Computed values

With DD-PBE0 on HSE06 geometries, we obtain for F on O's site next to La on Hf's site in HfO2 in Pca21 (charge -1, spin 1/2, on the O site with 3 Hf at a mean 2.10 Å, about C1 symmetry, nucleus: Hf with 7 O at 2.06 to 2.22 Å, 3.36 Å from the atom with the most spin) (remark: hardly checked against measurements for such a metal; this charge is never the stable one; the electron may be partly the host's own; the orbital term is left out, and may be large; the isotropic part lacks core polarization) a ¹⁷⁷Hf Fermi contact hyperfine interaction of 29.4 MHz and a dipolar ¹⁷⁷Hf hyperfine coupling constant T (A∥ = a_iso + 2T) of -0.92 MHz.